Computed values

We ran MACE-MPA-0 (machine-learned potential) on MoCoNiSi3 [Pm] and found that its cell volume per atom is 14 Å³/atom.
When trigonal Cd1 O3 Sr2 [P-3m1, #164] is calculated with r2SCAN+D4, the cell volume per atom is 15 Å³/atom.
We ran DFT (LDA) on monoclinic Ba1 O4 Sr1 Tl4 [P2/m, #10] and found that its cell volume per atom is 20 Å³/atom.
We ran r2SCAN+rVV10 on tetragonal Co1 Mo2 Nb3 [P4/mmm, #123] and found that its cell volume per atom is 16 Å³/atom.